First-principles data

Ti6MnRu5 (Immm) by r²SCAN → CIE L* 83, CIE a* -3, CIELAB yellow-blue coordinate b* 1, metric chroma C*_ab 3
Na4P3 (Cmcm) by r²SCAN → CIE L* 49, CIE a* 3, CIELAB yellow-blue coordinate b* -13, metric chroma C*_ab 13
La6RuRh2Pd (R3) by r²SCAN → CIE L* 76, CIE a* 1, CIELAB yellow-blue coordinate b* 1, metric chroma C*_ab 1
Pd2NiGa (Fm-3m) by r²SCAN → CIE L* 75, CIE a* -4, CIELAB yellow-blue coordinate b* -5, metric chroma C*_ab 6
Sr2IrPdIn4 (Amm2) by r²SCAN → CIE L* 75, CIE a* 5, CIELAB yellow-blue coordinate b* 0.00, metric chroma C*_ab 5
In (I41/acd) by r²SCAN → CIE L* 95, CIE a* -1, CIELAB yellow-blue coordinate b* 1, metric chroma C*_ab 1
Ti3RuCu2 (P4/mmm) by r²SCAN → CIE L* 75, CIE a* 1, CIELAB yellow-blue coordinate b* 2, metric chroma C*_ab 2
Mg3Ag6In2 (C2/m) by r²SCAN → CIE L* 87, CIE a* -2, CIELAB yellow-blue coordinate b* -3, metric chroma C*_ab 3